{"formula": "monoclinic cesium potassium chromium telluride (CsK2Cr3Te6)", "sg": "C2/m", "xc": "HSE", "remark": "doubtful: it includes the strain energy of another functional's geometry", "mixing energy relative to CsCrTe2 and KCrTe2 in the R-3m structure [meV per atom]": 9.126}